Calculated properties

rev-vdW-DF2//r2SCAN+rVV10 gives bis(cyclopentadienyl)dihydridomolybdenum adsorbed on clean (111) surface of copper (0.88 nm² cell) (remark: this method missed its lab check on desorption) an energy change on adsorption of the intact molecule (negative if bound) of -1.09 eV.
ωB97M-V//r2SCAN+rVV10 predicts that (cyclopentadienyl)tris(dimethylamido)hafnium adsorbed on a full inhibitor layer of benzenethiol (bound by PhSH + NH2* → C6H5S* + NH3; 3.4 per nm²), less one molecule per cell, on amorphous Si<sub>3</sub>N<sub>4</sub> film surface with NH<sub>2</sub> and NH site densities of 4.3 and 4.3 nm⁻², respectively (1.16 nm² cell) (remark: not checked against measurements; one patch of a glass that a learned potential made; the slab has a lower form) has an energy change on adsorption of the intact molecule (negative if bound) of -0.99 eV.
optB88-vdW//r2SCAN+rVV10 predicts that MoCl5 adsorbed on a full inhibitor layer of aniline (bound by aniline → C6H6N* + ½ H2; 4.5 per nm²) on clean TiN(100) surface (1.78 nm² cell) (remark: not checked against measurements; it binds more strongly between the inhibitors; its electronic state is in doubt; the adsorbed precursor is ionized, so this holds only at about one per cell) has an energy change on adsorption of the intact molecule (negative if bound) of -1.17 eV.
optB88-vdW//r2SCAN+rVV10 gives MoCl5 adsorbed on a full inhibitor layer of (dimethylamino)trimethylsilane (bound by SiMe3(NMe2) → SiC5H14N* + ½ H2; 1.9 per nm²) on clean (0001) surface of ruthenium (1.57 nm² cell) (remark: not checked against measurements; the inhibitors move aside, over an unknown barrier) an energy change on adsorption of the intact molecule (negative if bound) of -4.55 eV.